Calculated properties

With a mean-field microkinetic model on optB88-vdW//rev-vdW-DF2 (worse than guessing on published processes), we obtain for thermal ALD of W on W(110) from W((CH3)3CN)2(N(CH3)2)2, then CH3CH2I, then H2 (doses: 10 Pa for 2 s then 100 Pa for 10 s then 100 Pa for 10 s, with 5 s purges) (remark: this model missed its lab check; the model has no sink for the precursor's carbon, so any that stays limits growth; no growth of W, with solid WC favoured; that may be false, as this functional puts deposition too far uphill) a net W gain per ALD cycle at a substrate temperature of 200 °C of 0.00 atoms/nm².